DFT results

amorphous SiO$_2$ with 4.1 OH groups/nm², V atom (in ClOV; bonded to O and Cl, and to 2 O of the surface) of the adsorbed product of the step O-H* + O-VOCl2* → (O)2VOCl* + HCl (earlier: VOCl3 binds at O-H and loses Cl as HCl), adsorbed at a surface density of 0.69 × 10¹⁴ per cm²; HSE06 ΔSCF on r²SCAN+rVV10 geometries (remark: not checked against measurements; one small patch, and a learned potential made the glass; the surface is metastable, as it has a lower form; the product may have lower forms; less sure, as electrons probably drifted into a level that the hole pulls down; less sure for a transition metal in a compound); E$_B$(V 2p3/2) − E$_B$(V 2p3/2 of gaseous VOCl$_3$, site bonded to O and 3 Cl) -0.28 eV